DFT results

(N2H5)2(C2N8) (No. 2); r2SCAN+rVV10; nearest-neighbour H–N distance 1.03 angstrom; N–N nearest-neighbor distance 1.31 angstrom; nearest-neighbour C–N distance 1.34 angstrom
Pt12Co6Fe (No. 148); r2SCAN; nearest-neighbour Co–Pt distance 2.61 angstrom; nearest-neighbour Fe–Pt distance 2.73 angstrom
AlLa3Ge3 (No. 44); r2SCAN; nearest-neighbour Al–Ge distance 2.49 angstrom; Ge–Ge nearest-neighbor distance 2.59 angstrom; nearest-neighbour La–Ge distance 3.17 angstrom
Al2Cu (No. 62); r2SCAN; nearest-neighbour Cu–Al distance 2.40 angstrom
C8H19N2O2PS2 (P-1); r2SCAN+rVV10; nearest-neighbour H–N distance 1.02 angstrom; nearest-neighbour C–H distance 1.09 angstrom; nearest-neighbour C–N distance 1.33 angstrom; nearest-neighbour C–O distance 1.48 angstrom; nearest-neighbour P–O distance 1.58 angstrom; nearest-neighbour C–S distance 1.69 angstrom
Sn2Al3CuY3 (No. 189); r2SCAN; nearest-neighbour Cu–Al distance 2.68 angstrom; nearest-neighbour Y–Cu distance 2.82 angstrom; nearest-neighbour Al–Sn distance 2.92 angstrom
USc2Rb3Te6 (No. 12); r2SCAN+rVV10; nearest-neighbour Sc–Te distance 2.98 angstrom; nearest-neighbour U–Te distance 3.15 angstrom; nearest-neighbour Rb–Te distance 3.52 angstrom
Au6Rb4S5 (No. 190); r2SCAN+rVV10; nearest-neighbour Au–S distance 2.31 angstrom; nearest-neighbour Rb–S distance 3.25 angstrom
GaZn2Ni9 (No. 123); r2SCAN; nearest-neighbour Ni–Ga distance 2.50 angstrom; Ni–Ni nearest-neighbor distance 2.50 angstrom; nearest-neighbour Ni–Zn distance 2.50 angstrom
mullite-type Mn2PrO5; r2SCAN+U; nearest-neighbour Mn–O distance 1.88 angstrom; nearest-neighbour Pr–O distance 2.41 angstrom
PtTeS (No. 156); r2SCAN+rVV10; nearest-neighbour Pt–S distance 2.50 angstrom; nearest-neighbour Pt–Te distance 2.62 angstrom
ZnCa2Ba (No. 63); r2SCAN; nearest-neighbour Ca–Zn distance 3.17 angstrom; nearest-neighbour Ba–Zn distance 3.52 angstrom
V2Fe3Pt4 (C2/m); r2SCAN; Fe–Fe nearest-neighbor distance 2.60 angstrom; nearest-neighbour V–Fe distance 2.62 angstrom; nearest-neighbour Fe–Pt distance 2.64 angstrom
PtIr2Ni (No. 99); r2SCAN; nearest-neighbour Ni–Ir distance 2.58 angstrom; nearest-neighbour Ni–Pt distance 2.63 angstrom; Ir–Ir nearest-neighbor distance 2.67 angstrom
RuMn3Nb2 (No. 194); r2SCAN; Mn–Mn nearest-neighbor distance 2.43 angstrom; nearest-neighbour Mn–Ru distance 2.53 angstrom; nearest-neighbour Nb–Mn distance 2.92 angstrom
C8H14I2N2 (Cmce); r2SCAN+rVV10; nearest-neighbour H–N distance 1.05 angstrom; nearest-neighbour C–H distance 1.09 angstrom; nearest-neighbour C–N distance 1.34 angstrom; nearest-neighbour H–I distance 2.37 angstrom